{"compound": "one vanadium atom on an unsupported 1T-HfSe2 monolayer with two selenium vacancies, one on each side, at the closest possible distance", "system": "adatom at its adsorption site, supercell with 46 sheet atoms", "method": "HSE06+rVV10 on r²SCAN+rVV10 geometries", "remark": "the spin state depends on the k-mesh", "highest occupied molecular orbital (HOMO) energy with respect to the vacuum on the atom's side of the sheet [eV]": -4.78, "LUMO level, with the atom-side vacuum level as zero [eV]": -4.48}
{"compound": "single Sr adatom on a defect-free, free-standing h-BN monolayer", "system": "adatom at its adsorption site, supercell with 72 sheet atoms", "method": "r²SCAN+rVV10", "highest occupied molecular orbital (HOMO) energy with respect to the vacuum on the atom's side of the sheet [eV]": -3.45, "LUMO level, with the atom-side vacuum level as zero [eV]": -1.44}
{"compound": "one vanadium atom on an unsupported 1T-PtSe2 monolayer with two selenium vacancies, one on each side, at the closest possible distance", "system": "adatom at its adsorption site, supercell with 46 sheet atoms", "method": "r²SCAN+rVV10", "highest occupied molecular orbital (HOMO) energy with respect to the vacuum on the atom's side of the sheet [eV]": -5.47, "LUMO level, with the atom-side vacuum level as zero [eV]": -4.62}
{"compound": "one Pb atom on suspended single-layer 1H-WSe2 with two vertically aligned Se vacancies, one per face", "system": "adatom at its adsorption site, supercell with 79 sheet atoms", "method": "r²SCAN+rVV10", "highest occupied molecular orbital (HOMO) energy with respect to the vacuum on the atom's side of the sheet [eV]": -4.73, "LUMO level, with the atom-side vacuum level as zero [eV]": -4.09}
{"compound": "one Ir atom on a free-standing pristine PtS2 monolayer with the octahedral 1T structure", "system": "adatom at its adsorption site, supercell with 48 sheet atoms", "method": "HSE06+rVV10 on r²SCAN+rVV10 geometries", "highest occupied molecular orbital (HOMO) energy with respect to the vacuum on the atom's side of the sheet [eV]": -5.83, "LUMO level, with the atom-side vacuum level as zero [eV]": -4.85}
{"compound": "one Ti atom on free-standing monolayer 1H-MoSe2 with a vacancy of one Mo and all its six Se neighbours", "system": "where it lands, in a periodic sheet of 74 atoms", "method": "HSE06+rVV10 on r²SCAN+rVV10 geometries", "highest occupied molecular orbital (HOMO) energy with respect to the vacuum on the atom's side of the sheet [eV]": -5.63, "LUMO level, with the atom-side vacuum level as zero [eV]": -5.25}
{"compound": "single Mo atom on unsupported monolayer hexagonal BN with one B vacancy at 6% equibiaxial tensile strain", "system": "adatom at its adsorption site, supercell with 71 sheet atoms", "method": "r²SCAN+rVV10", "highest occupied molecular orbital (HOMO) energy with respect to the vacuum on the atom's side of the sheet [eV]": -4.53, "LUMO level, with the atom-side vacuum level as zero [eV]": -2.16}
{"compound": "one Rh atom on free-standing monolayer h-BN with a six-atom hole (one ring) whose 6 rim atoms each carry one H", "system": "adatom at its adsorption site, supercell with 72 sheet atoms", "method": "r²SCAN+rVV10", "highest occupied molecular orbital (HOMO) energy with respect to the vacuum on the atom's side of the sheet [eV]": -4.25, "LUMO level, with the atom-side vacuum level as zero [eV]": -2.70}